Simulation summary

When ZrV3P2 [I4mm] is calculated with PBEsol, the C33 is 339.7 GPa, the C44 is 94.67 GPa and the Hill-averaged Poisson ratio is 0.346. We ran PBEsol on trigonal Pb2GeSn [P3m1] and found that its C33 is 61.67 GPa, its C44 is 12.83 GPa, its Hill-averaged Poisson ratio is 0.331, its polycrystalline longitudinal sound velocity is 2.796 km s⁻¹, its transverse elastic wave velocity in the polycrystal is 1.405 km s⁻¹ and its elastic Debye temperature θD is 143.8 K.